formula, space group, system, functional, result
δ′-Ti2N, I41/amd, "(100) surface, 10.3 Å film", PBEsol, total density of states (TDOS) at E_F 0.785 states/eV per atom
CoFe, -, "(110) thin film, roughly 12 angstroms thick", PBEsol, total density of states (TDOS) at E_F 0.590 states/eV per atom; spin polarisation of the electronic states near the Fermi level -42.87 %; max. atomic spin moment m_s 2.869 Bohr magnetons